DSH predicts that CdHe2SnF6 [Fm-3m] has a theoretical bandgap energy of 10.27 eV.
HSE06 hybrid DFT predicts that ZnPb3S3Se [R3m, #160] (constrained to the SnPb3S3Se lattice) (remark: doubtful: a control may not isolate what it is meant to, or may not be quite as described) has a theoretical bandgap energy of 1.19 eV.